Calculated properties

formula, symmetry, case, functional, substitution energy [eV]
scheelite-type calcium molybdate, -, "K(Ca) center, 1/4 substitution", r²SCAN, 5.95
Sc3PtGa2Al3, P-62m, "Zr substituting for Sc, 1 in 9", MACE-MPA-0 (machine-learned potential), 0.14